r2SCAN+rVV10 run on HfSnPtSe5S (P1) finished: ΔHf = -0.8 eV per atom
DFT (r2SCAN) run on Ta5Pd2 (I4/mmm) finished: ΔHf = -0.2 eV per atom
PET-OMat-S (machine-learned potential) run on AlNiP (P4/nmm) finished: ΔHf = -0.4 eV per atom
PET-OMAD-S (machine-learned potential) run on WRu5 (P-62m) finished: ΔHf = 0.0 eV per atom
DFT (PBEsol) run on Ga5NAs4 (R3m) finished: ΔHf = -0.2 eV per atom
r2SCAN+D3(BJ) run on YInS3 (Cmc2_1) finished: ΔHf = -1.6 eV per atom
hybrid DFT (HSE06) run on PdNi2InSb (P3m1) finished: ΔHf = -0.4 eV per atom
BEEF-vdW run on Ti2Nb2CN3 (Amm2) (remark: doubtful: it includes the strain energy of another functional's geometry) finished: ΔHf = -0.9 eV per atom
RPA@r2SCAN run on MgO (Fm-3m) finished: ΔHf = -3.1 eV per atom; vs lab value: formation enthalpy -601.6 kJ/mol, or -3.118 eV/atom (298 K, microcrystal)
hybrid DFT (HSE06) run on YTiB4 (Immm) (remark: doubtful: it includes the strain energy of another functional's geometry) finished: ΔHf = -0.8 eV per atom
DFT (r2SCAN) run on Rb2KTeH (P4/mmm) finished: ΔHf = -0.8 eV per atom
SOGGA run on Nb2H (C222) finished: ΔHf = -0.2 eV per atom